Simulation summary

[r2SCAN] TaSi (#62), +1% uniaxial strain along [001]: wavenumber of the lowest-lying optical phonon at the Brillouin zone centre (negative if imaginary) = 96.82 1/cm
[rVV10] BiSc3SeTe5 (#8), +2% biaxial strain in the (100) plane: wavenumber of the lowest-lying optical phonon at the Brillouin zone centre (negative if imaginary) = 39.85 1/cm
[PBEsol] NaTlTeBr4Cl2 (#5), on the lattice of KNaTeBr4Cl2: wavenumber of the lowest-lying optical phonon at the Brillouin zone centre (negative if imaginary) = 12.12 1/cm
[PET-OMat-S (machine-learned potential)] GdYIr3Ga (R3m): wavenumber of the lowest-lying optical phonon at the Brillouin zone centre (negative if imaginary) = 54.47 1/cm
[PET-MAD-S 1.6 (machine-learned potential)] Nb6TiZr2 (#69), at 9 GPa: wavenumber of the lowest-lying optical phonon at the Brillouin zone centre (negative if imaginary) = 77.92 1/cm
[PET-MAD-S 1.6+D3(BJ) (machine-learned potential)] AlIn5As6 (#156), -0.75% uniaxial strain along [1-100]: wavenumber of the lowest-lying optical phonon at the Brillouin zone centre (negative if imaginary) = 28.91 1/cm
[PET-OMAD-S (machine-learned potential)] SrLi4N2 (#141): wavenumber of the lowest-lying optical phonon at the Brillouin zone centre (negative if imaginary) = 72.96 1/cm
[AM05] SnNaH (#11): wavenumber of the lowest-lying optical phonon at the Brillouin zone centre (negative if imaginary) = 80.88 1/cm
[PBEsol] post-perovskite MgSiO3: wavenumber of the lowest-lying optical phonon at the Brillouin zone centre (negative if imaginary) = 208.8 1/cm, average lattice thermal conductivity at 300 K = 16.58 W/(m K), lattice thermal conductivity (κ_xx + κ_yy + κ_zz)/3 at 300 K with one isotope per element = 16.87 W/(m K) [expt.: MgSiO3 (enstatite, Pbca): thermal conductivity 4.34 W/(m K) (293 K)]
[PET-MAD-S 1.6 (machine-learned potential)] CrB-type WB, +0.5% uniaxial strain along [001]: wavenumber of the lowest-lying optical phonon at the Brillouin zone centre (negative if imaginary) = 144.9 1/cm
[r2SCAN+D3(BJ)] BiSeBr (#11), +1.12% shear strain between [010] and [100]: wavenumber of the lowest-lying optical phonon at the Brillouin zone centre (negative if imaginary) = 29.37 1/cm
[PBEsol] ZrHfWO6 (#149) (remark: doubtful: the cells may be in different spin or electronic states, so their differences needn't come from the stated change): wavenumber of the lowest-lying optical phonon at the Brillouin zone centre (negative if imaginary) = 52.70 1/cm
[r2SCAN] AgLaO (#129): wavenumber of the lowest-lying optical phonon at the Brillouin zone centre (negative if imaginary) = 44.38 1/cm
[EAM (force field)] Co2PtNi (I4/mmm), -2% biaxial strain in the (100) plane: wavenumber of the lowest-lying optical phonon at the Brillouin zone centre (negative if imaginary) = 152.9 1/cm
[PBEsol] PtCa2N2 (#139): wavenumber of the lowest-lying optical phonon at the Brillouin zone centre (negative if imaginary) = 153.8 1/cm, ab-plane electron-phonon resistivity at 300 K = 60.42 μΩ-cm, phonon-limited resistivity along the c axis at 300 K = 17.30 μΩ-cm, electron-phonon coupling constant λ = 0.245, electron mean free path (EMFP) at 300 K = 5.659 nm
[MACE-MPA-0 (machine-learned potential)] Ba2Au2Sn (Immm): wavenumber of the lowest-lying optical phonon at the Brillouin zone centre (negative if imaginary) = 46.66 1/cm